First-principles data

- hexagonal CrMo2CN2 [P-6m2]: BLYP (remark: doubtful: it includes the strain energy of another functional's geometry) heat of formation -0.40 eV per atom
- rhombohedral Cd4Zn3S5Te2 [R3m], neutral V_S (site 1 of 5), supercell size: 42 atoms: HISS+SOC computed maximum gap around the Fermi energy 0.370 eV, computed E_LUMO − E_HOMO 0.370 eV
- cubic Y3AlN [Pm-3m]: TPSS reflectance R at λ = 589 nm 56.73 %, optical constant n at 589 nm 3.303, absorption index k at 589 nm 3.467, optical constant n at 193 nm 1.275, absorption index k at 193 nm 1.564
- trigonal Na2UF6 [P-3], Sr_Na (site 1 of 3), 1 out of 8: DFT-PBEsol M_tot per cell 9 μB, largest single-site spin moment (m_max) 1.919 μB